r2SCAN on r2SCAN+rVV10 geometries run on pristine (0001) facet of α-phase Al₂O₃, surface Al atom (bonded to 3 O, and to Cl of the adsorbate; 0.4 Å above the adsorbate-free surface's top heavy atom; one of 2 alike) beside the adsorbed product of the step HfCl4 → HfCl3* + Cl*, at a coverage of 0.73/nm² (remark: the product may have lower forms) finished: Al Bader charge (ground state) = 2.47 e, net Bader charge of the core-ionized aluminum atom, core-hole charge included = 2.87 e, spread of initial-state Al 2p3/2 binding-energy shifts over like sites (maximum minus minimum) = 0.13 eV